Calculated properties

- Si(100)-(2×1) with one OH and one H coadsorbed on each dimer in a non-alternating arrangement along the row, C atom (bonded to 3 H and C; one of 2 alike) of intact adsorbed AlMe2(OiPr), at a coverage of 0.85/nm²: PBEsol ΔSCF on r2SCAN+rVV10 geometries (remark: not checked against measurements) C 1s binding energy shift relative to C bonded to 3 H and C in gas-phase AlMe2(OiPr) -1.34 eV
- 4H-SiC, carbon-site fluorine neighboring silicon-site boron, 4H polytype, charge +2, on the Si site with 4 C at 1.88 to 1.89 Å and the C site with 4 Si at 1.88 to 1.90 Å, atom: C with 1 B at 1.63 Å and 3 Si at 1.91 to 1.92 Å, 1.6 Å from the defect: r2SCAN ΔSCF (remark: such values missed their lab check) carbon 1s core-electron binding energy minus its value at the same site in the defect-free lattice 0.86 eV, C 1s XPS chemical shift vs. the mean of all carbon sites in the defect-free crystal 0.84 eV, C 1s initial-state CLS vs. the equivalent site in defect-free bulk 0.89 eV, core-hole screening component of the carbon 1s XPS chemical shift vs. the same crystallographic site in the defect-free crystal -0.03 eV
- non-crystalline SiO2 carrying 4.1 OH per nm² of surface, C atom (in a molecule with no bond to the surface; bonded to O and Ru; one of 2 alike) of intact adsorbed RuCpEt(CO)2, at a coverage of 0.69/nm²: PBEsol ΔSCF on r2SCAN+rVV10 geometries (remark: not checked against measurements; one small patch, and a learned potential made the glass; the surface is metastable, as it has a lower form) core-level C 1s binding-energy shift (relative to C bonded to O and Ru in gaseous RuCpEt(CO)2) -0.54 eV
- bare amorphous InGaZnO4 substrate, C atom (in a molecule with no bond to the surface; bonded to H and 3 F) of intact adsorbed CHF3, at a coverage of 0.86/nm²: r2SCAN ΔSCF on r2SCAN+rVV10 geometries (remark: not checked against measurements; one small patch, and a learned potential made the glass; less sure, as electrons probably drifted into a level that the hole pulls down) ΔEb(C 1s) relative to the C site with bonds to H and 3 F in an isolated CHF3 molecule -0.74 eV, final-state (screening) part of the C 1s shift (relative to C bonded to H and 3 F in gaseous CHF3) -1.54 eV
- bare RuAl(110), C atom (in CO; bonded to O, and to Ru of the surface) of reacted COS (split into CO (on Ru) and S (on Al and Ru)), coverage 1.00 per nm²: r2SCAN ΔSCF on r2SCAN+rVV10 geometries (remark: not checked against measurements; other products may be lower) XPS chemical shift of C 1s vs. C bonded to O and S in the free COS molecule, corrected by adding the adsorbate-free surface's work function -5.00 eV, initial-state part of the C 1s shift (relative to C bonded to O and S in gaseous COS, after adding the adsorbate-free surface's work function) -1.34 eV, final-state (screening) part of the C 1s shift (relative to C bonded to O and S in gaseous COS, after adding the adsorbate-free surface's work function) -3.66 eV
- bare Ru(0001) surface, C atom (in CH3; bonded to 3 H, and to 3 Ru of the surface) of the adsorbed product of the step InMe3 → InMe2* + Me*, at a coverage of 0.99/nm²: r2SCAN ΔSCF on r2SCAN+rVV10 geometries (remark: not checked against measurements; the product may have lower forms) EB(C 1s) + Φ(adsorbate-free surface) − EB(C 1s, C bonded to 3 H and In in gas-phase InMe3) -0.20 eV, initial-state part of the C 1s shift (relative to C bonded to 3 H and In in gaseous InMe3, after adding the adsorbate-free surface's work function) 2.62 eV, final-state (screening) part of the C 1s shift (relative to C bonded to 3 H and In in gaseous InMe3, after adding the adsorbate-free surface's work function) -2.82 eV
- clean (110) surface of NiAl, C atom (bonded to 3 H and Al; one of 2 alike) of intact adsorbed AlMe2(OiPr), at a coverage of 1.08/nm²: r2SCAN ΔSCF on r2SCAN+rVV10 geometries (remark: not checked against measurements) C 1s BE shift referenced to C with 3 H and one Al as bonded neighbours in Me2Al(OiPr) vapour, after addition of the adsorbate-free substrate's work function -1.93 eV, initial-state part of the C 1s shift (relative to C bonded to 3 H and Al in gaseous AlMe2(OiPr), after adding the adsorbate-free surface's work function) 0.06 eV, final-state (screening) part of the C 1s shift (relative to C bonded to 3 H and Al in gaseous AlMe2(OiPr), after adding the adsorbate-free surface's work function) -1.99 eV
- bare Mo(110) surface, C atom (in C10H14CuO4; bonded to H and 2 C, and to Mo of the surface) of the adsorbed product of the step Cu(acac)2 → Cu(acac)* + acac*, at a coverage of 0.89/nm²: PBEsol ΔSCF on r2SCAN+rVV10 geometries (remark: not checked against measurements; the product may have lower forms) C 1s BE shift from C with 4 bonded H neighbors in CH4 vapor (WF of the adsorbate-free surface added) -1.82 eV
- clean (010) face of orthorhombic NiSi (Pnma, shortest axis b), C atom (in CH3; bonded to 3 H, and to Si of the surface) of reacted AlMeCl2 (split into AlCl2 (on Ni and Si) and CH3 (on Si)), at a coverage of 0.89/nm²: PBEsol ΔSCF on r2SCAN+rVV10 geometries (remark: not checked against measurements; the thin slab distorts; the surface is metastable, as it has a lower form; other products may be lower) core-level C 1s binding-energy shift (relative to C bonded to 3 H and Al in gaseous AlMeCl2, after adding the adsorbate-free surface's work function) -2.45 eV
- bare W(110), C atom (in C5H16NSi2; bonded to 3 H and Si; one of 5 alike) of reacted SiMe3(NHSiMe3) (split into C5H16NSi2 (on W) and CH3 (on W)), coverage 0.88 per nm²: r2SCAN ΔSCF on r2SCAN+rVV10 geometries (remark: not checked against measurements; other products may be lower) core-level C 1s binding-energy shift (relative to C bonded to 3 H and Si in gaseous SiMe3(NHSiMe3), after adding the adsorbate-free surface's work function) -0.81 eV, initial-state part of the C 1s shift (relative to C bonded to 3 H and Si in gaseous SiMe3(NHSiMe3), after adding the adsorbate-free surface's work function) 1.55 eV, final-state (screening) part of the C 1s shift (relative to C bonded to 3 H and Si in gaseous SiMe3(NHSiMe3), after adding the adsorbate-free surface's work function) -2.36 eV
- bare alpha-Al2O3 (0001), C atom (bonded to 2 H, C and Al; C-C 1.54 Å, C-Al 1.99 Å) of intact adsorbed AlEt3, at a coverage of 0.73/nm²: HSE06 ΔSCF on r2SCAN+rVV10 geometries (remark: not checked against measurements; at best metastable, as a reacted form is lower) core-level shift (CLS) of C 1s relative to carbon bonded to 2 H, one C and one Al in the free AlEt3 molecule -0.73 eV
- pristine C54 TiSi2(001), C atom (bonded to 3 H and Pt, and to Ti of the surface) of intact adsorbed Pt(MeCp)Me3, at a coverage of 0.64/nm²: PBEsol ΔSCF on r2SCAN+rVV10 geometries (remark: not checked against measurements; the thin slab distorts; the surface is metastable, as it has a lower form; partly dissociated, with a bond stretched by over 18%; at best metastable, as a reacted form is lower) C 1s core-level shift (CLS) referenced to C bonded to 3 H and Pt in a free MeCpPtMe3 molecule, with the adsorbate-free substrate's work function added -1.04 eV